{"compound": "Pb2CdO2BrCl", "space_group": "P-1", "method": "optB86b-vdW", "remark": "doubtful: it includes the strain energy of another functional's geometry", "energy of mixing from Pb2CdO2Cl2 and Pb2CdO2Br2 in the C2/m structure [meV/atom]": 1.756}